Calculated properties

Within HSE06, In15IrV15AsO64 (P1) is found to have a calculated band gap with spin-orbit coupling of 1.60 eV. La2NiO3F2 (C2/c) was studied in r²SCAN+U, where its calculated band gap equals 3.3 eV. radium cadmium sulfide (RaCd26S27) (No. 225) was studied in r²SCANh, where its density equals 5.96 g/cm³ and its energy above competing phases equals 108 meV/atom. Within r²SCAN, In2Si2O5 (Ibam) is found to have a volume of 17 Å³/atom. Within r²SCAN+rVV10, Mg10Sb2Te7 (No. 119) is found to have a density of 3.74 g/cm³, an energy above competing phases of 7 meV/atom and a cohesive energy of 3.05 eV/atom. Within r²SCAN+rVV10, RhGa7O11F2 (No. 12) is found to have a formation energy of -2.1 eV/atom. Ti7MgLu15SbO40 (No. 1) was studied in r²SCANh, where its calculated band gap equals 4.5 eV. SiTe2 (silicon ditelluride) (No. 137) was studied in HSE06+D3, where its calculated band gap equals 0.7 eV. Within r²SCAN+rVV10, manganese indium chloride (Mn3In2Cl8) (No. 194) is found to have a magnetic moment of 0.0 μB/atom. Within r²SCAN, a (01-12) slab of aluminum rhodium oxide (AlRhO3) (No. 148) is found to have a surface energy of 1.7 J/m2. platinum boride (Pt2B) (No. 164) was studied in vdW-DF-cx, where its volume equals 13 Å³/atom. GdTiTaO6 (gadolinium titanium tantalate) (No. 19) was studied in HSE06, where its calculated least direct gap equals 4.90 eV.